First-principles data

DFT (PBEsol) predicts that the (100) surface of RuPb$_{2}$ (space group P4$_{2}$/mnm, #136) (13.5 Å film) has a surface energy γ of 1.0 J/m2.

MACE-MPA-0 (machine-learned potential) predicts that the neutral Li interstitial (Liᵢ) in BaSrHf₂O₆ (space group Cmmm) (30-atom cell, from the pure elements) has a formation enthalpy of 1.6 eV.

DFT-LDA gives the (110) surface of TiMoN (space group I4$_{1}$md, #109) (4.4 Å film) (remark: doubtful: it includes the strain energy of another functional's geometry) a surface energy γ of 3.2 J/m2.

MACE-MPA-0 (machine-learned potential) gives SnSiO$_{4}$ (space group C222$_{1}$, #20) an arithmetic mean of the Voigt and Reuss shear moduli of 19.83 GPa, a VRH Young's modulus of 44.27 GPa and a max. Γ phonon freq. (computed cell) of 990.1 cm^-1.

PBE0 gives a neutral Sc vacancy defect (VSc) in Sc$_{2}$TiSiO$_{7}$ (space group Cm, #8) (33-atom cell) a theoretical maximum bandgap in the neighbourhood of the Fermi energy of 3.083 eV, a theoretical energy gap between occupied and unoccupied states of 1.917 eV, a M$_{tot}$ per cell of 3 μB and a maximum local spin moment of 0.515 μB.

RPBE+D3 predicts that InAlPAs (space group R3m, #160) (remark: doubtful: it includes the strain energy of another functional's geometry) has a formation energy per atom of -0.4 eV atom⁻¹.

DFT (PBE) predicts that the (010) surface of LaCu$_{2}$InO$_{4}$ (space group C2/m, #12) (7.3 Å film) has a VBM depth below vacuum of 4.2 eV.

DFT (PBEsol) gives the (001) surface of MnP-type PtSi (8.9 Å film) a ⟨d$_{NN}$⟩ of 2.399 Å, a slab thickness between the outermost nuclei of 7.852 Å and a shortest interatomic distance of 2.373 Å.

revPBE predicts that Rh$_{3}$CuPd$_{2}$ (space group P$\bar{6}$2m, #189) (remark: doubtful: it includes the strain energy of another functional's geometry) has a formation energy referenced to the P$\bar{6}$m2 phases of RhCu and RhPd of -7.084 meV atom⁻¹.

DFT (PBEsol) predicts that MnFe$_{2}$Ni$_{3}$ (space group P2/m, #10) has a cell volume per atom of 11 Å³ per atom.

r2SCAN meta-GGA predicts that N at the O position (NO) in Na$_{2}$MoO$_{4}$ (space group I4$_{1}$/amd, #141) (1 in 16) has a substitution energy E$_{sub}$ of 5.2 eV.

PBE+D3(BJ) gives a neutral Se vacancy (site 7 of 7) in W2Mo2Se7Te (space group Pm) (24-atom cell, from the pure elements) a formation enthalpy of 3.3 eV.